Calculated properties

| crystal | symmetry | system | theory | remark | result | measured |
|---|---|---|---|---|---|---|
| alpha-B | R-3m | Mn substituting for B (6-fold site), 1 in 48 | LDA | - | computed max. energy gap near EF 0.421 eV; computed gap between the highest occupied and lowest unoccupied levels 0.421 eV | undoped B (phase not stated): band gap = 1.55 eV (298 K) |
| Cd3Zn5S5Se3 | Pm | Bi at the Se position (BiSe) (next to 3 Cd and 1 Zn), 1 in 6 | DD-RSH-CAM | doubtful | computed max. energy gap near EF 0.256 eV; net μ_spin per cell 0.000 Bohr magnetons; highest spin moment of any atom 0.000 Bohr magnetons | - |
| Hf2PdAu3 | P4mm | - | GGA-PBEsol | - | average volume per atom 17.5 Å³ per atom | - |
| Hf4Zr3N7 | C2/m | neutral O interstitial, 42-atom cell, from the pure elements | r²SCAN | doubtful | energy of formation -1.04 eV | - |
| Sn3TeSe3 | P2_1/m | - | optB86b-vdW | doubtful: it includes the strain energy of another functional's geometry | formation enthalpy -0.31 eV per atom | - |
| YSc5AlN7 (yttrium scandium aluminum nitride) | Cm | neutral N vacancy defect (VN) (site 1 of 7), 28-atom cell, from the pure elements | SevenNet-0 (machine-learned potential) | - | energy of formation 3.77 eV | - |
| Ta2VSi2 (tantalum vanadium silicide) | P4/mbm | (100) slab, 6.4 Å film | GGA-PBEsol | - | surface energy 2.92 J/m² | - |
| Zr2Nb2WC5 (zirconium niobium tungsten carbide) | Cm | neutral W-on-Nb antisite defect (WNb) (site 2 of 2), 30-atom cell, from the pure elements | MACE-MPA-0 (machine-learned potential) | - | energy of formation 1.01 eV | - |
| Ta2Rh3 | Fdd2 | (010) surface, 9.8 Å film | HSE12s | doubtful: it includes the strain energy of another functional's geometry | surface energy 2.93 J/m² | - |
| CdZn4SeTe4(100) slab | Imm2 | 4.3 Å film | GGA-PBEsol | - | VBM depth below vacuum 5.44 eV | - |
| A15 Ta3Sn | - | - | WC | - | density of electronic states g(E) within roughly 0.4 eV on either side of the Fermi level 1.025 states/eV per atom | - |
| WPd3Cu2 intermetallic | P4/mmm | Co at the Cu position (CoCu), 1 in 8 | GGA-PBEsol | - | density of electronic states g(E) within roughly 0.4 eV on either side of the Fermi level 0.719 states/eV per atom; spin polarization near the Fermi level -19.22 %; net μ_spin per cell 2.754 Bohr magnetons; highest spin moment of any atom 2.045 Bohr magnetons | - |
| Ge7Si9 | Cm | Al substituting for Si (site 9 of 9), 1 in 27 | GFN1-xTB (tight binding) | - | computed gap between the highest occupied and lowest unoccupied levels 0.000 eV | - |
| GaAl2Te3 | C2/m | sheet, 1 layer | PBEsol+D3(BJ) | - | electron affinity 3.30 eV | - |
| SrCo2Ga5 intermetallic | Immm | (100) slab, 4.0 Å film | r²SCAN | - | surface energy 1.16 J/m² | - |
| ordered In0.5Ga0.5P(11-20) slab | P3m1 | 8.0 Å film | PET-OMat-S (machine-learned potential) | - | surface energy 0.52 J/m² | - |